With LDA, we obtain for NaAgF6 (space group R-3) a bulk modulus of 38 GPa. With GGA-PBEsol, we obtain for Mo6AlSn (space group Pm-3, no. 200) a bulk modulus of 238 GPa. Calculations on SrCa2S3 (space group P-3m1, no. 164) with GGA-PBEsol yield a bulk modulus of 59 GPa. With GGA-PBEsol, we obtain for Co9AlGa2 (space group Immm, no. 71) a bulk modulus of 208 GPa. Calculations on NaO3 (space group P2_1, no. 4) with MACE-MPA-0 (machine-learned potential) yield a bulk modulus of 16 GPa. Calculations on ordered K3CuI0.5Br1.5 (space group C2, no. 5) with PET-MAD-S 1.6 (machine-learned potential) yield a bulk modulus of 12 GPa. With GGA-PBEsol, we obtain for Hg3STeSe (space group Cc, no. 9) a bulk modulus of 50 GPa. Calculations on CaNiZnSi2 (space group I-4m2, no. 119) with PET-OMat-S (machine-learned potential) yield a bulk modulus of 91 GPa. With rigid-ion Morse (force field), we obtain for Mg3Zn3SnO8 (space group C2/m) a bulk modulus of 137 GPa. With GGA-PBEsol, we obtain for BaCoSiO6 (space group P312, no. 149) (remark: not the ground state) a bulk modulus of 112 GPa. Calculations on ordered CdS0.25Te0.75 (space group Pmm2, no. 25) with Stillinger-Weber (force field) yield a bulk modulus of 46 GPa. With GGA-PBEsol, we obtain for Ta4WRu3 (space group I4/mmm) a bulk modulus of 271 GPa. With PET-OMAD-S (machine-learned potential), we obtain for Nb3Cu (space group Cmmm, no. 65) a bulk modulus of 153 GPa. Calculations on Ba2AuP (space group Fm-3m, no. 225) with GGA-PBEsol yield a bulk modulus of 44 GPa. With HSE06, we obtain for Ta4Mo3 (space group P6/mmm) a bulk modulus of 232 GPa. Calculations on NbNi2Al3 (space group P4/mmm, no. 123) with GGA-PBEsol yield a bulk modulus of 166 GPa. Calculations on In2PBi (space group I-42d, no. 122) with r²SCAN yield a bulk modulus of 49 GPa. Calculations on RbSrBiBr6 (space group P312) with PET-OMAD-S (machine-learned potential) yield a bulk modulus of 10 GPa. Calculations on Ni6Ga4AlSn (space group I4/mmm) with GGA-PBEsol yield a bulk modulus of 169 GPa. With PET-OMat-S (machine-learned potential), we obtain for RuNiCuGa (space group F-43m) a bulk modulus of 186 GPa. With PET-OMAD-S (machine-learned potential), we obtain for SiGe (space group P-3m1) a bulk modulus of 76 GPa. With Hartree-Fock, we obtain for CsNa2TaS4 (space group I-42m, no. 121) a bulk modulus of 18 GPa. Calculations on Nb2MoPt (space group Fm-3m) with SevenNet-l3i5 (machine-learned potential) yield a bulk modulus of 215 GPa. With GGA-PBEsol, we obtain for In2Ga4N3Sb3 (space group P3m1, no. 156) a bulk modulus of 72 GPa. Calculations on CaFePtSi2 (space group I-4m2, no. 119) with HSE06 yield a bulk modulus of 130 GPa. Calculations on HfNb3PdIn (space group P1, no. 1) with PET-OMat-S (machine-learned potential) yield a bulk modulus of 133 GPa. With GGA-PBEsol, we obtain for BaNiCu2 (space group R-3m, no. 166) a bulk modulus of 65 GPa. With PET-OMAD-S (machine-learned potential), we obtain for Au3AgCu2 (space group P4/mmm, no. 123) a bulk modulus of 146 GPa. Calculations on Cu7P (space group Fm-3m, no. 225) with PET-MAD-S 1.6 (machine-learned potential) yield a bulk modulus of 143 GPa. Calculations on AgCu (space group P4/mmm, no. 123) with PET-OMAD-S (machine-learned potential) yield a bulk modulus of 131 GPa. Calculations on ordered Ba0.5Sr0.5Mg2Ag3 (space group P6/mmm, no. 191) with WC yield a bulk modulus of 53 GPa. With GGA-PBEsol, we obtain for AuCuZnAl (space group P4mm, no. 99) a bulk modulus of 134 GPa.